Simulation summary

Neutral Sn on the Nb site (Sn_Nb) in TiNb2Sn (space group P4_2/mmc) (32 atoms per supercell, pure elements as reference) was studied in DFT-r2SCAN, where its formation energy equals 0.25 eV.
Within HSE12s, Sc substituting for Mn in MnB (space group Cmcm) (1 in 12) (remark: doubtful: it relaxed to a cell whose proportions differ from the given one's by over 8%) is found to have a density of states within about 0.4 eV of the Fermi level of 0.218 states/eV per atom, a spin polarisation near the Fermi level of -8.80 %, a net spin moment of the cell of 44.62 μB and a largest spin moment on one atom of 4.193 μB.
Within optB88-vdW, a neutral Al vacancy in In2AlP3 (space group C2221) (24-atom cell, from the pure elements) (remark: doubtful: it includes the strain energy of another functional's geometry) is found to have a formation energy of 4.70 eV.
Within DFT-HSE06, Ba4RhO (space group P2/m) is found to have a density of states within about 0.4 eV of the Fermi level of 0.502 states/eV per atom.
Within HSE06+D3(BJ), Pt2SSe2Te (space group Pm) is found to have a density of states within about 0.4 eV of the Fermi level of 0.163 states/eV per atom.
Within r2SCAN+SOC, a (101)-oriented La3Ta2N6 surface (space group I4/mmm) (7.9 Å thick film) is found to have an ionization potential of 2.35 eV.
a (100)-oriented Pb4SnSe2Te3 surface (space group I4mm) (4.4 Å thick film) was studied in DFT-HSE06, where its ionization potential equals 5.06 eV.
The (010) surface of CsRbO2Cl (space group Cm) (7.3 Å film) was studied in DFT-r2SCAN (remark: doubtful: the cells may differ in a second way, such as a distortion that only some of them made, so their differences needn't come from the stated change), where its surface energy equals 0.17 J/m².
a (101)-oriented Fe3B2 surface (space group P4/mbm) (3.8 Å thick film) was studied in PET-OMat-S (machine-learned potential), where its surface energy equals 2.85 J/m².
Rh3Co7 (space group P-6m2) was studied in DFT-HSE06 (remark: doubtful: it includes the strain energy of another functional's geometry), where its formation energy equals -0.08 eV per atom.
Within DFT-PBEsol, PdNiCuIn2 (space group P3m1) is found to have a bulk modulus of 119 GPa.
Within DFT-r2SCAN, Pd9PtAl4 (space group P1) (near pair) (remark: doubtful: the reference from which the result counts may be unsound) is found to have an interaction energy of the pair (negative for attraction) of 0.170 eV.
Zr-site Ta (Ta_Zr) (site 1 of 2) in MgZr6Sn (space group P-6m2) (substituted fraction x = 1/18) was studied in DFT-r2SCAN, where its lattice constant a equals 6.292 Å, its lattice constant c equals 5.154 Å, its mean distance from the doped site to its 12 nearest neighbours equals 3.115 Å and its change in volume per atom equals -1.119 %.
Neutral Ga on the P site (Ga_P) (site 1 of 6) in Ga2AlP3 (space group P3m1) (36-atom supercell) was studied in DFT-PBEsol (remark: doubtful), where its calculated widest gap near the Fermi level equals 0.425 eV.
Hf-site Sc (Sc_Hf) in HfCoGe2 (space group P4/nmm) (substituted fraction x = 1/8) was studied in DFT-r2SCAN, where its lattice constant a equals 3.779 Å, its lattice constant c equals 8.771 Å, its mean distance from the doped site to its 12 nearest neighbours equals 2.868 Å and its change in volume per atom equals 0.289 %.
Within r2SCAN+D3(BJ), Zr4Ni3PdBi4 (space group Fmm2) (remark: doubtful: the cell and its end members may not have kept one structure) is found to have an energy of mixing from ZrNiBi and ZrPdBi in the Pmma structure of 13.70 meV/atom.
Ge-site Si (Si_Ge) in YRu2Ge2 (space group I4/mmm) (substituted fraction x = 1/10) was studied in DFT-r2SCAN, where its substitution energy equals -0.69 eV.
Within DFT-PBEsol, a neutral Au-on-Sn antisite (4-fold site) in Sr2Au4AgSn3 (space group P-4m2) (30-atom cell) is found to have a density of states within about 0.4 eV of the Fermi level of 0.404 states/eV per atom.
Within DFT-PBEsol, HfAu2Al (space group Fm-3m) is found to have a density of states within about 0.4 eV of the Fermi level of 0.298 states/eV per atom.
Cu substituting for Si in SrRhGeSi2 (space group I4mm) (1 in 10) was studied in DFT-r2SCAN, where its density of states within about 0.4 eV of the Fermi level equals 0.385 states/eV per atom.
a (010)-oriented KAuSe surface (space group Cmcm) (12.2 Å thick film) was studied in DFT-r2SCAN, where its electron affinity equals 2.25 eV.
Within DFT-PBEsol, a (010)-oriented In2AlAs3 surface (space group Imm2) (12.6 Å thick film) is found to have an ionization potential of 4.98 eV.
Within DFT-PBEsol, La-site Y (Y_La) in LaNiGa3 (space group I4mm) (substituted fraction x = 1/5) is found to have a substitution energy of 0.15 eV.
Ga-site Sn (Sn_Ga) in In2Ga2P3As (space group Fmm2) (substituted fraction x = 1/8) was studied in DFT-HSE06, where its calculated widest gap near the Fermi level equals 1.100 eV and its calculated gap between filled and empty levels equals 0.000 eV.
Sn-site Ga (Ga_Sn) (next to 12 Nb) in Ta2Nb10Sn3As (space group Pmmm) (substituted fraction x = 1/6) was studied in DFT-PBEsol, where its density of states within about 0.4 eV of the Fermi level equals 1.019 states/eV per atom.
a (11-20)-oriented CoNi surface (space group P-6m2) (3.7 Å thick film) was studied in MEAM (force field), where its surface energy equals 1.99 J/m².
Within DFT-r2SCAN, Se-site Sb (Sb_Se) (site 2 of 2) in a sheet of Mo2SSe2Te (substituted fraction x = 1/12) is found to have a lattice constant a of 3.336 Å, a lattice constant b of 5.782 Å, a height between the outermost atoms of 3.944 Å, a mean distance from the doped site to its 3 nearest neighbours of 2.789 Å and a change in area per atom of 0.025 %.
Within HSE06+D3, a sheet of Ga3TeSeS (space group Cm) (2 layers) is found to have a calculated band gap of 2.05 eV.
Within DFT (LDA), a (10-10)-oriented MgCd2Se3 surface (space group P-3m1) (3.4 Å thick film) (remark: doubtful: it includes the strain energy of another functional's geometry) is found to have a surface energy of 0.54 J/m².
A neutral Mg vacancy (V_Mg) in MgCd2HgS4 (space group P3m1) (32-atom supercell) was studied in DFT-HSE06, where its calculated widest gap near the Fermi level equals 1.423 eV, its calculated gap between filled and empty levels equals 0.078 eV and its largest spin moment on one atom equals 0.359 μB.
a (100)-oriented WTaAs3 surface (space group C2/m) (16.6 Å thick film) was studied in DFT-PBEsol, where its work function equals 4.97 eV.
Within r2SCAN+D4, a (001)-oriented BiAlO3 surface (space group Pcca) (19.6 Å thick film) is found to have a surface energy of 1.86 J/m².